{"formula": "OH-terminated β-Ga₂O₃(010) with 5.8 terminal and 5.8 bridging hydroxyls per nm²", "case": "C atom (in C5H5Mg; bonded to H, 2 C and Mg; one of 5 alike) of the adsorbed product of the step O-H* + MgCp2 → O-Mg(C5H5)* + CpH, surface concentration Γ = 0.73 nm⁻²", "xc": "r2SCAN on r2SCAN+rVV10 geometries", "remark": "the product may have lower forms", "Bader charge on C in the ground state [e]": -0.15, "Bader charge on core-ionised C, counting the hole's positive charge [e]": -1.28, "gain in QTAIM electron population of the adsorbate due to the core hole (exaggerates the charge transfer)": 0.10, "highest minus lowest initial-state C 1s core-level shift (CLS) among like atoms [eV]": 0.15}
{"formula": "4H-SiC", "case": "Ga–O defect pair (Ga_Si–O_C), 4H polytype, charge -1, on the C site with 4 Si at 1.89 Å and the Si site with 4 C at 1.89 to 1.90 Å, atom: C with 3 Si at 1.84 to 1.85 Å and 1 Ga at 1.98 Å, 2.0 Å from the defect", "xc": "r2SCAN", "ground-state Bader charge of C [e]": -2.55, "C Bader charge variation ΔQ with respect to the perfect lattice [e]": 0.22}
{"formula": "OH-terminated α-cristobalite SiO₂(101) bearing 4.9 single Si–OH groups per square nanometer", "case": "C atom (in C2H6O3P; bonded to 3 H and O; one of 2 alike) of the adsorbed product of the step O-H* + PO(OMe)3 → O-PO(OMe)2* + MeOH, surface concentration Γ = 0.61 nm⁻²", "xc": "r2SCAN on r2SCAN+rVV10 geometries", "remark": "the product may have lower forms", "Bader charge on C in the ground state [e]": 0.42, "Bader charge on core-ionised C, counting the hole's positive charge [e]": -0.59, "gain in QTAIM electron population of the adsorbate due to the core hole (exaggerates the charge transfer)": 0.07, "highest minus lowest initial-state C 1s core-level shift (CLS) among like atoms [eV]": 0.20}
{"formula": "bare TiN(100)", "case": "C atom (in C4H10O3P; bonded to 2 H, C and P) of reacted BuPO3H2 (split into C4H10O3P (on Ti) and H (on Ti)), coverage 0.56 per nm²", "xc": "r2SCAN on r2SCAN+rVV10 geometries", "remark": "other products may be lower", "Bader charge on C in the ground state [e]": -0.59}